Simulation summary

SiH4 adsorbed on Ru(0001) precovered with 3.1 Me-amd per nm², 1.59 nm² cell, Me-amd: N,N'-dimethylacetamidinate; rev-vdW-DF2 (remark: an adsorbed state may be short-lived; it may split as it lands); closest Si(ads)–Ru(surf) contact: 2.34 angstrom; closest H(ads)–Ru(surf) contact: 1.68 angstrom; longest silicon-hydrogen bond length in the adsorbate: 1.85 angstrom